{"formula": "alpha-PbO2-type GeO2", "case": "Si_Ge center, under the most favorable growth conditions for the defect", "xc": "r²SCAN with HSE06 band edges", "formation energy with Fermi level at valence band top (charge +2) [eV]": 0.96, "formation energy with Fermi level at valence band top (charge +1) [eV]": -0.02, "formation energy with Fermi level at valence band top (charge 0) [eV]": 0.77}
{"formula": "ScGeSbO6", "sg": "#102", "case": "F_O center, 4c site (0.21, 0.21, 0.83), most favorable growth conditions for this defect", "xc": "r²SCAN with HSE06 band edges", "formation energy with Fermi level at valence band top (charge +1) [eV]": -1.82, "formation energy with Fermi level at valence band top (charge -1) [eV]": 4.93}
{"formula": "LaAlO3", "sg": "#167", "case": "interstitial zirconium (Zr_i) diffusion, rhombohedral, charge state +2, unpaired electrons: 2", "xc": "r²SCAN", "remark": "In HSE06 the form with 0 unpaired electrons is 0.20 eV lower, and its own barrier is 2.22 eV", "migration barrier (in all three dimensions) [eV]": 1.64}
{"formula": "δ-GaSe", "sg": "#186", "case": "I_Se center, Wyckoff site 2a, x = 0, y = 0, z = 0.36", "xc": "r²SCAN+rVV10 with HSE06 band edges", "transition level above valence band (+1/0) [eV]": 1.27, "transition level below conduction band (+1/0) [eV]": 0.59, "transition level above valence band (0/-1) [eV]": 1.29, "transition level below conduction band (0/-1) [eV]": 0.57}
{"formula": "Zn2AlO2N", "sg": "Cmc21", "case": "neutral O vacancy, O-rich", "xc": "r²SCAN", "unrelaxed formation energy [eV]": 5.53, "change of net moment [μB]": 0.0}
{"formula": "Ag2InAlO4", "sg": "#164", "case": "F_O center, 2d position (1/3, 2/3, 0.09), host decomposition products as chemical reservoirs", "xc": "r²SCAN with HSE06 band edges", "formation energy with Fermi level in mid gap [eV]": 0.91}
{"formula": "Rb2Se2", "sg": "#189", "case": "I_Se center", "xc": "HSE", "remark": "further charges may be stable", "transition level above valence band (+1/0) [eV]": 0.65, "transition level below conduction band (+1/0) [eV]": 1.22, "transition level above valence band (0/-1) [eV]": 0.77, "transition level below conduction band (0/-1) [eV]": 1.11}
{"formula": "double perovskite Ba2DySbO6", "case": "V_Sb center, under the most favorable growth conditions for the defect", "xc": "r²SCAN with HSE06 band edges", "formation energy with Fermi level in mid gap [eV]": 4.27}